Calculated properties

Calculations on hydrogen interstitial in low-density a-InGaZnO4 with a density of 5.53 g cm⁻³ (averaged over samples) with r²SCAN + transition-state theory (remark: a learned potential made the glass; the activation energy is too high, to judge by measurements) yield a log10 D (cm²/s) at 100 °C, EF at the CBM, with trapping in charge state -1 of -18.8, a log10 D (cm²/s) at 200 °C, EF at the CBM, with trapping in charge state -1 of -15.2, a log10 D (cm²/s) at 300 °C, EF at the CBM, with trapping in charge state -1 of -12.9 and a log10 D (cm²/s) at 400 °C, EF at the CBM, with trapping in charge state -1 of -11.2.